Simulation summary

compound  space group  case  functional  computed minimum direct energy gap [eV]
K2S3  Cmc21  (100) surface, 10.8 Å film  HSE06  2.564